Calculations on Ti3Mo3Si5 [Cm] with DFT (PBE) yield a density of 5.651 g/cc, a mean distance to the closest neighbouring atom of 2.458 Å, a lattice parameter along the a axis of 5.054 Å, a cell length b of 9.098 Å, a unit cell dimension c of 7.424 Å and a cell angle beta (conventional cell) of 100.1 °.
Calculations on ZnGe2O5 [P-1] with r2SCAN meta-GGA yield a density of 5.778 g/cc, a mean distance to the closest neighbouring atom of 1.816 Å, a lattice parameter along the a axis of 5.137 Å, a cell length b of 5.446 Å, a unit cell dimension c of 6.876 Å and an average nearest-neighbor distance at the 6-coordinate Zn site of 2.190 Å.